MS2 gives Hf substituting for Y in cubic Laves phase YCo2 (Fd-3m) (1 in 8) a density of electronic states g(E) within roughly 0.4 eV on either side of the Fermi level of 0.744 states/eV per atom, an electron spin polarization in an energy window around EF of -3.18 %, a total magnetic moment per cell of 12.52 Bohr magnetons and a maximum atom-resolved spin moment of 1.021 Bohr magnetons.